Computed values

MgPt (space group P4/mmm) by r2SCAN => real part of the dielectric constant at a wavelength of 633 nm -14, imaginary permittivity ε″ at 633 nm 16